Simulation summary

Formula; System; Theory; Remark; Elastic stopping cross section at 137 eV [eV Å²]; Elastic stopping cross section at 411 eV [eV Å²]; Elastic stopping cross section at 1370 eV [eV Å²]; Elastic stopping cross section at 4111 eV [eV Å²]
free pair of neutral argon and silver atoms; lowest electronic state found, classical scattering by the repulsive part of the potential, Ar striking Ag at rest, by laboratory energy; scalar-relativistic r²SCAN; not checked against measurements; 218; 397; 715; 1050